DFT results

TaNbTe4 (space group P1), (010) surface by r2SCAN+rVV10 -> surface energy per unit area 0.23 J m⁻²
NdTa2O6F (space group Imma, orthorhombic), (110) surface by r2SCAN -> surface energy per unit area 0.97 J m⁻²
Rb2CaCl4 (space group I4/mmm), (101) surface by r2SCAN+rVV10 -> surface energy per unit area 0.29 J m⁻²
ZrSnO4 (space group P2/c), (111) surface by r2SCAN -> surface energy per unit area 1.31 J m⁻²
NaAgF4 (space group I4/mcm, tetragonal), (100) surface by r2SCAN -> surface energy per unit area 0.30 J m⁻²
TlFeO3 (space group Pnma, orthorhombic), (120) surface by r2SCAN+U -> surface energy per unit area 1.09 J m⁻²
TaAu2 (space group P6/mmm, hexagonal), (0001) surface by r2SCAN -> surface energy per unit area 1.61 J m⁻²
wülfingite (zinc(II) hydroxide), (102) surface by r2SCAN+rVV10 -> surface energy per unit area 0.80 J m⁻²
Li2BiS3 (space group P-1), (101) surface by r2SCAN -> surface energy per unit area 0.32 J m⁻²
potassium dititanate (K2Ti2O5) (space group C2/m, monoclinic), (111) surface by r2SCAN -> surface energy per unit area 0.55 J m⁻²
Cd3MnTe4 (space group Pmm2, orthorhombic), (010) surface by r2SCAN+rVV10 -> surface energy per unit area 0.38 J m⁻²
double perovskite Sr2CrSbO6 (space group C2/m, monoclinic), (110) surface by r2SCAN+U -> surface energy per unit area 1.40 J m⁻²